compound & symmetry & case & functional & remark & result \\
\hline
gas-phase reaction Ru(PhEt)(dmbd) → Ru(PhEt) + dmbd & - & PhEt: ethylbenzene, dmbd: 2,3-dimethylbutadiene & PBE0-D3(BJ) & - & shortest Ru-C distance to the leaving ligand in the reactant 2.128 Å; longest Ru-C distance to the leaving ligand in the reactant 2.138 Å; total Wiberg-Mayer bond order to the leaving ligand 1.97; Bader charge on the leaving ligand in the reactant -0.44 e; electronic dissociation energy to unrelaxed fragments 561 kJ/mol \\
a-Si3N4 slab terminated by NH2 (4.3 nm⁻²) and NH (4.3 nm⁻²) & - & reaction Ru(tmm)(CO)3 → Ru(tmm)(CO)2* + CO (Ru(tmm)(CO)3 = tricarbonyl(trimethylenemethane)ruthenium) at a full inhibitor layer of CF3COOH (bound by CF3COOH + NH2* → C2O2F3* + NH3; 3.4 per nm²), in-plane cell area 1.16 nm² & r2SCAN+rVV10 & one patch of a glass that a learned potential made; the slab has a lower form & reacting Ru-N distance at the transition state 2.88 Å; reacting Ru-C distance at the transition state 2.91 Å \\
homogeneous gas-phase silylation step MoOF4 + SiH4 → MoO(SiH3)F3 + HF & - & - & PBE0-D3(BJ)//ωB97X-D3(BJ) (ωB97X-V for some structures) & not checked against measurements & activation enthalpy at 298 K (from separated reactants, singlet path) 169.4 kJ/mol \\
monoclinic InGaZnO4 (indium gallium zinc oxide) & P2/m & Ga on the In site (Ga_In), Ga and Zn ordered in rows, charge 0, on the In site with 6 O at 2.17 to 2.23 Å, atom: Ga with 6 O at 2.01 to 2.12 Å, part of the defect & HSE06 ΔSCF on r2SCAN geometries & such values missed their lab check, which had only other elements & core-level Ga 2p binding-energy shift (relative to the perfect crystal) 0.03 eV \\
reaction AlH2(CF3)(g) → AlH(CF3)(g) + H(g) & - & - & CCSD(T)//ωB97X-D3(BJ) & not checked against measurements & bond dissociation energy at 0 K 3.60 eV \\
α-cristobalite SiO2(101) with 4.9 Q³ silanols/nm² & - & O atom (in C3H7O2Si; bonded to C; accepting 2 H bonds from O) of the adsorbed product of the step O-SiMe2(NMe2)* + HCOOH → O-SiMe2(O2CH)* + HNMe2 (earlier: SiMe2(NMe2)2 binds at O-H and loses NMe2 as HNMe2), at a coverage of 0.61/nm² & r2SCAN ΔSCF on r2SCAN+rVV10 geometries & its lab check passed, but had no case like this; the product may have lower forms & core-level O 1s binding energy (from the vacuum level of the adsorbate-free surface, calibrated to one measured line) 538.85 eV; core-level O 1s binding-energy shift (relative to the substrate's own line) 0.88 eV; initial-state part of the O 1s shift (relative to the substrate's own line) 0.77 eV; final-state (screening) part of the O 1s shift (relative to the substrate's own line) 0.11 eV \\
abstraction NbF5(g) + SiH3(g) → NbF4(g) + SiH3F(g) & - & - & r2SCAN-D4//ωB97X-D3(BJ) & the same calculation in ωB97M-V missed its lab check on transition metals' reaction enthalpies & reaction enthalpy at 298 K -71.0 kJ/mol \\
Ti in hcp Ru at the symmetric tilt grain boundary with boundary plane (11-23) and rotation axis [1-100] & - & 1 solute atom per 0.83 nm² & r²SCAN & this method missed its lab check & segregation energy from a substitutional site in bulk Ru (negative if bound) (most stable site) -0.82 eV \\
Ni(CO)4(a) → Ni(CO)3(a) + CO(a), NiAl(110), Al/Ni termination & - & - & RPBE//rev-vdW-DF2 & this method puts whole depositions too far uphill & reaction energy (each species adsorbed separately) -1.52 eV \\
amorphous In-Zn-O with In:Zn = 1:3 & - & O atom (bonded to 1 In and 3 Zn; 3.04 Å from the defect) at interstitial H (charge -1; as a hydroxyl; nearest metals Zn at 2.2 Å, Zn at 2.4 Å, Zn at 2.4 Å, Zn at 2.4 Å and Zn at 2.4 Å) & LAK on r2SCAN geometries & such values missed their lab check; a learned potential made the glass; it may ionize in a larger cell; metals trap two of the electrons, and in HSE06 such forms are almost never as stable as charge +1 & quadrupole coupling C_Q of ¹⁷O 1.46 MHz \\
clean Mo(110) & - & tetrakis(dimethylamido)molybdenum adsorbed on a full inhibitor layer of butanethiol (bound by BuSH → C4H9S* + ½ H2; 5.9 per nm²), lateral cell area 1.54 nm², under 10 Pa of gas & transition-state theory on r2SCAN+rVV10 & not checked against measurements; with estimated vibrations & log10 of the equilibrium fractional coverage by the intact molecule, ignoring reactions (250 °C) -11.2 \\
Mo atom occupying an Ru site in amorphous Ru50Zr50 & - & averaged over sites & PBEsol on r2SCAN geometries & the same calculation in r2SCAN missed its lab check; a learned potential made the glass; some hops differ from the host atom's; sites were chosen for an easy hop of the host's atom & activation energy of the vacancy hop relative to Ru's own (barrier difference less binding) 0.19 eV \\